Simulation summary

r2SCAN meta-GGA gives the (100) face of cubic Pd8Er3Sb4 (Fm-3m) a surface energy γ of 1.08 J m⁻².
r2SCAN+rVV10 gives cubic In5Se8 (F-43m) a width of the hyperbolic energy window of 0.00 eV, a metric chroma (C*) of 5, a CIE 1976 lightness (L*) of 55, an a* of 0.00, a CIE 1976 colour parameter b* of -5 and a lowest plasma energy ħω_p over all polarisations of 1.49 eV.